DFT results

formula & space group & method & remark & result \\
\hline
RbYSe2 & R3m & SCAN0 & - & calculated min. direct gap 4.505 eV \\
cubic MgWF$_{6}$ & Fm$\bar{3}$m & r²SCAN & without LO-TO splitting & highest Γ-point phonon frequency 695 cm-1 \\
orthorhombic SnPbGe$_{4}$ & Imm2 & vdW-DF-cx & - & calculated E$_{gap}$ 0.00 eV \\
monoclinic Pt$_{2}$AgAu & P2/m & SevenNet-0 (machine-learned potential) & - & enthalpy of formation -0.01 eV atom⁻¹ \\